Computed values

reaction CCl$_3$I(g) + e⁻ → CCl$_2$I⁺(g) + Cl(g) + 2e⁻
functional: ωB97M-V//ωB97X-D3(BJ)
thermochemical threshold E$_{th}$(0 K): 10.68 eV

ZrSiO4 (I41/amd), vacancy of Si, in its lowest form at each charge
functional: HSE06
remark: not checked against measurements
change in charged-state formation energy at E$_F$ = VBM, q = -4, hydrostatic ΔV/V = -1.5%: 305 meV
change in charged-state formation energy at E$_F$ = VBM, q = -4, hydrostatic ΔV/V = +1.5%: -335 meV
change in defect formation energy at -2% biaxial strain in the (001) plane for charge state -4, with the Fermi level at the VBM: 319 meV
change in defect formation energy at +2% biaxial strain in the (001) plane for charge state -4, with the Fermi level at the VBM: -462 meV
E$_{form}$(ε = -1%) − E$_{form}$(ε = 0), uniaxial σ ∥ [100], q = -4, E$_F$ = E$_V$, lowest-energy orientation: 81 meV
E$_{form}$(ε = +1%) − E$_{form}$(ε = 0), uniaxial σ ∥ [100], q = -4, E$_F$ = E$_V$, lowest-energy orientation: -102 meV

SiHMe3 adsorbed on amorphous HfO2 with 6.7 OH per nm², not dissociated, surface concentration 0.84E14 cm-2
functional: HSE06-D3//r²SCAN+rVV10
remark: not checked against measurements; one small patch, and a learned potential made the glass
adsorption energy (negative if bound): -0.91 eV

GaEt3 adsorbed on Ir(111), with a quarter layer of O in fcc hollows (2×2), not dissociated, surface concentration 0.98E14 cm-2
functional: r²SCAN+rVV10
remark: at best metastable, as a reacted form is lower in r2SCAN+rVV10
adsorbate charge state from Bader charge analysis (net charge, electron gain negative): 0.27 e
ΔΦ$_{ads}$: -0.87 eV

bare Cu(111) surface, ordered monolayer of the thiol C18H38S (R-SH → RS* + ½ H2, R = octadecyl)
functional: BEEF-vdW on rev-vdW-DF2 geometries
remark: not checked against measurements; without the metal adatoms that real thiolates bind; a small difference, which magnifies errors
reaction energy per additional molecule as coverage goes from 3.64 to 4.55 nm⁻² (negative if favourable): -2.4 eV
reaction energy per additional molecule as coverage goes from 4.55 to 5.21 nm⁻² (negative if favourable): 0.2 eV

4H-SiC (No. 186), Sn substituting for C, 4H polytype, C(h) site, q = +1, 1 unpaired electron, no phonon-carrier scattering, defect concentration 1×10²⁰ cm⁻³, directionally averaged
functional: PBEsol (partly with r²SCAN force constants) + T-matrix and Boltzmann transport
remark: the same calculation in r2SCAN missed its lab check on dopants that give free carriers; the defect's scattering is probably a little low; leaves out scattering by the defect's spin or reorientation; rough, as its electronic state depends on the k-points; sensitive to a small gap between the defect's levels
lattice thermal conductivity κ$_L$ at 300 K including only the force-constant perturbation of the defect: 174 W/(m K)

InGaZnO$_4$ with an amorphous structure, In atom (bonded to 5 O; 3.26 Å from the defect) at an O vacancy holding two H (charge 0; as two H on metals; the missing O was bonded to 1 In, 1 Ga and 1 Zn; nearest metals Ga at 1.8 Å, Zn at 2.2 Å, In at 2.3 Å, Zn at 2.8 Å and Ga at 3.6 Å)
functional: LAK on r²SCAN geometries
remark: such values missed their lab check, which had only other elements; a learned potential made the glass; includes a lasting rearrangement of the glass
C_Q (e²qQ/h) of ¹¹⁵In: -295 MHz

sublimation Al2(dmap)2(Me)4(s) → Al2(dmap)2(Me)4(g), hypothetical molecular crystal isostructural with the In analogue, space group P21/c, 4 f.u. per primitive cell, ordered approximation to a disordered crystal
functional: rev-vdW-DF2
remark: this method missed its lab check on differences between like compounds; this functional's sublimation energies depend on the pseudopotentials
electronic sublimation energy (no vibrational corrections): 124.7 kJ/mol
enthalpy of sublimation at 298 K, estimated as the static sublimation energy minus 2RT: 119.8 kJ/mol
E(unrelaxed isolated molecule) − E(crystal per molecule): 127.4 kJ/mol
molecular relaxation energy (gas-phase minimum minus isolated molecule at its crystal geometry): -2.7 kJ/mol

CH$_3$CH(CH$_3$)OH on the (110) surface of tungsten
functional: rev-vdW-DF2
minimum bond length from adsorbed-species oxygen to surface tungsten: 2.23 Å
C-C bond length of the adsorbed species: 1.51 Å
r(C–O) within the adsorbate: 1.48 Å

amorphous In-Ga-Zn oxide (In:Ga:Zn = 5:1:3), H atom (of a hydroxyl; nearest O at 1.015 and 1.51 Å; its O has Zn at 2.06 Å (which has 5 O), In at 2.17 Å (6 O), In at 2.39 Å (5 O)) at interstitial H (charge -1; as a hydroxyl; nearest metals Zn at 2.4 Å, In at 2.6 Å, In at 2.7 Å, In at 2.7 Å and In at 2.8 Å)
functional: r²SCAN
remark: such values missed their lab check, which had only other elements; a learned potential made the glass; it may ionize in a larger cell; metals trap two of the electrons, and in HSE06 such forms are almost never as stable as charge +1
²H C_Q: 0.155 MHz
EFG tensor asymmetry: 0.02

aqueous equilibrium [Cu(C3H2O4)(H2O)2]⁻ ⇌ [Cu(C3H2O4)(OH)]²⁻ + H2O + H⁺, ligand, in any protonation state: malonate
functional: ωB97M-V/SMD//B3LYP-D4 with 12 explicit outer waters
remark: this method missed its lab check; the method's mean absolute error on like measurements is 1.6 log units
−log₁₀ K$_a$ (T = 25 °C): 11.3
standard Gibbs free energy of reaction at 25 °C: 64.8 kJ/mol

clean TiN(100) surface, reaction [C6H6N]* + MoCl5 → Cl* + [C6H6N]MoCl4 at a full inhibitor layer of aniline (bound by aniline → C6H6N* + ½ H2; 4.5 per nm²), surface cell area 1.78 nm²
functional: r²SCAN+rVV10
remark: not checked against measurements; other bonds change too
overall reaction energy, separated reactants to separated products: -0.45 eV

amorphous SiO2 of ordinary density, built by bond switching, one N2 molecule, at one cell's bottleneck, in a ring of 7 Si and 7 O atoms, centred 2.38 Å from the nearest atom of the undisturbed glass, closest contact N to O 2.53 Å
functional: r²SCAN on r²SCAN+rVV10 geometries
remark: the same calculation in r2SCAN+rVV10 missed its lab check on average over such films; the glass is a bond-switching model
permeation energy barrier ΔE$_{perm}$ (top of the easiest pathway through the glass, with the free gas as zero): 0.99 eV
E$_{TS}$ − E$_{min}$ for diffusion (TS: highest point of the easiest path through the glass, min: lowest-energy site): 1.01 eV

clean TiC(100) surface, reaction H2 → H* + H*, surface cell area 1.21 nm²
functional: r²SCAN+rVV10
transition-state Bader charge of the reacting Ti atom: 1.79 e
transition-state Bader charge of the reacting C atom: -1.64 e

dissociation of gaseous Si$_2$HCl$_5$⁺ into SiHCl$_2$SiCl$_2$ and Cl⁺, parent molecule: pentachlorodisilane
functional: ωB97M-V//ωB97X-D3(BJ)
remark: not checked against measurements
D(0 K): 7.92 eV

an isolated pair of neutral Ne and Ti atoms, lowest electronic state found, spin-unrestricted
functional: scalar-relativistic r²SCAN
⟨S**2⟩ at r = 0.125 Å: 2.00
⟨S**2⟩ at r = 0.15 Å: 2.00
⟨S**2⟩ at r = 0.2 Å: 0.67
⟨S**2⟩ at r = 0.25 Å: 0.00
⟨S**2⟩ at r = 0.3 Å: 0.00
⟨S**2⟩ at r = 0.35 Å: 0.00

an isolated pair of neutral In and Re atoms, lowest electronic state found, classical scattering by the repulsive part of the potential, by centre-of-mass energy
functional: scalar-relativistic LDA
remark: not checked against measurements
diffusion cross-section Q⁽¹⁾ at E = 100 eV: 5.45 Å²
diffusion cross-section Q⁽¹⁾ at E = 300 eV: 3.54 Å²
diffusion cross-section Q⁽¹⁾ at E = 1000 eV: 2.05 Å²
diffusion cross-section Q⁽¹⁾ at E = 3000 eV: 1.16 Å²

amorphous 2:2:1 indium-gallium-zinc oxide, Ga atom (bonded to 4 O; 3.73 Å from the defect) at interstitial H (charge +1; as a hydroxyl; nearest metals Ga at 2.4 Å, In at 2.5 Å, Ga at 2.5 Å, Zn at 2.6 Å and Ga at 2.9 Å)
functional: r²SCAN
remark: such values missed their lab check; a learned potential made the glass
⁷¹Ga QCC (C_Q): 17.9 MHz
EFG tensor asymmetry: 0.67

ZrB12 (Fm-3m), r2SCAN structure
functional: HSE06 + Boltzmann transport with a constant mean free path
remark: not checked against measurements
orbital MR (B ⊥ I, Bλ = 100 T nm, three-axis average): 0.26 %
orbital MR (B ⊥ I, Bλ = 1000 T nm, three-axis average): 12 %
three-axis-averaged longitudinal orbital magnetoresistance at Bλ = 100 T·nm: 0.13 %
three-axis-averaged longitudinal orbital magnetoresistance at Bλ = 1000 T·nm: 5.5 %

amorphous In-Zn mixed oxide with a molar In-to-Zn ratio of 1:3, H atom (of a hydroxyl; nearest O at 0.994 and 1.82 Å; its O has In at 2.25 Å (which has 5 O), In at 2.27 Å (6 O), In at 2.34 Å (6 O)) at interstitial H (charge -1; as a hydroxyl; nearest metals Zn at 2.6 Å, In at 2.7 Å, In at 2.8 Å, Zn at 2.9 Å and Zn at 2.9 Å)
functional: r²SCAN
remark: such values missed their lab check, which had only other elements; a learned potential made the glass; it may ionize in a larger cell; metals trap two of the electrons, and in HSE06 such forms are almost never as stable as charge +1
²H C_Q: 0.212 MHz
EFG tensor asymmetry: 0.03

PtAl (No. 198), freestanding [111]-oriented nanowire, 1.46 nm in diameter,, 98-atom Al$_{49}$Pt$_{49}$ repeat unit, axial transport at 300 K
functional: PBEsol on rescaled r²SCAN geometries
remark: not checked against measurements; the k-mesh may miscount a channel
ballistic-limit conductance (chemical potential shift Δμ = -0.2 eV): 7.12 G₀
ballistic-limit conductance (chemical potential shift Δμ = -0.1 eV): 7.24 G₀
ballistic-limit conductance (chemical potential shift Δμ = +0.1 eV): 6.12 G₀
ballistic-limit conductance (chemical potential shift Δμ = +0.2 eV): 7.56 G₀

wurtzite-type AlN with calcium substituted on 16.7% and vanadium on 8.33% of the cation sites, stress-free, one Al$_{36}$Ca$_8$V$_4$N$_{48}$ SQS, most favourable unconstrained ferroelectric reversal path identified in a cell of 48 f.u.
functional: HSE06 on r²SCAN+rVV10 geometries
calculated E$_g$ (at the transition state): 1.70 eV

attack of aqueous OH⁻ on the SiGe cluster model GeH(GeH$_3$)(SiH$_3$)-GeH$_3$ with cleavage of the Ge–Ge bond, direct mechanism with no adduct intermediate, 3 additional explicit waters, etchant concentration 1 mol/L
functional: PBE0-D3(BJ)/SMD//B3LYP-D4
remark: this method missed its lab check; ωB97M-V's barriers for Ge and SiGe are far above those from measured etch rates
Gibbs free energy of activation ΔG‡ at 25 °C for the greatest climb from the reactants or any previously reached minimum: 112.8 kJ/mol
per-bond log10 TST rate (rate in s⁻¹) for 1 M etchant at T = 25 °C: -7.0

gas-phase reaction V(iPr)4 → V(iPr)3 + iPr
functional: PBE0-D3(BJ)
V-C bond distance to the departing ligand in the reactant complex: 2.020 Å
total Wiberg-Mayer bond order to the dissociating ligand: 0.82
relaxed bond stiffness (inverse compliance) of the bond being cleaved: 154 N/m
Bader charge of the leaving ligand in the reactant: -0.42 e
non-ZPE-corrected dissociation energy to fragments in their unrelaxed geometries: 254 kJ/mol

phenol adsorbed on bare α-Al2O3(0001), not dissociated, surface concentration 0.73E14 cm-2
functional: r²SCAN+rVV10
adsorption energy (negative if bound): -1.79 eV

SnBr⁻ formation by electron attachment to gas-phase SnHBr with loss of a neutral hydrogen atom
functional: B2GP-PLYP-D3(BJ)//ωB97X-D3(BJ)
remark: not checked against measurements
thermochemical threshold E$_{th}$(0 K): 1.04 eV

an O vacancy with 2 N in place of 2 O beside it near the interface of amorphous SiO2 on amorphous InGaZnO4 (model 2), 1.3 Å into the amorphous InGaZnO4 from interface 2
functional: HISS
remark: one site in one model; the same calculation in HSE06 missed its lab check
defect level (+2/0) above E$_V$ of a-InGaZnO$_4$: 1.94 eV

gaseous GeMe2Cl2, name: dichlorodimethylgermane
functional: CCSD(T)//ωB97X-D3(BJ)
remark: not checked against measurements
VIE: 10.79 eV
adiabatic ionization potential: 10.19 eV
adiabatic electron affinity (AEA): 0.55 eV
vertical detachment energy of the anion: 2.64 eV

an adlayer of SiH3 on Si-terminated tetragonal MoSi2(112), 1.24 nm² cell
functional: RPBE//rev-vdW-DF2
remark: not checked against measurements
ΔE$_f$ per adsorbate at 7.3 nm^-2 vs. SiH$_4$(g) and H$_2$(g), mean: 0.12 eV
ΔE$_f$ per adsorbate at 9.7 nm^-2 vs. SiH$_4$(g) and H$_2$(g), mean: 0.44 eV

gaseous hexafluoroacetylacetone (enol) (Hhfac), C atom (bonded to O and 2 C; C-O 1.31 Å, C-C 1.36 to 1.52 Å), isolated molecule
functional: RPBE ΔSCF on r²SCAN+rVV10 geometries
C 1s core ionization energy (vacuum-level reference, calibrated using one measured peak): 294.00 eV
C 1s core-level shift with respect to C bound to 4 H atoms in gaseous CH$_4$: 3.16 eV

reaction [Ga(C$_3$H$_4$N$_2$)(H$_2$O)$_5$]³⁺ ⇌ [Ga(C$_3$H$_4$N$_2$)(OH)(H$_2$O)$_4$]²⁺ + H⁺ in aqueous solution, ligand, in any protonation state: imidazole
functional: LC-ωPBE-D3(BJ)/SMD//B3LYP-D4 with no outer waters and a literature proton hydration energy
remark: the same calculation in ωB97M-V/SMD missed its lab check; the method's mean absolute error on like measurements is 4.1 log units
−log₁₀ K$_a$ (T = 25 °C): -1.0

amorphous indium-gallium-zinc oxide with a cation ratio of In:Ga:Zn = 2:1:1
functional: r²SCAN
remark: a learned potential made the glass
percentage of 3-coordinated Zn: 3 %
percentage of 4-coordinated Zn: 76 %
percentage of 5-coordinated Zn: 18 %
percentage of 6-coordinated Zn: 2 %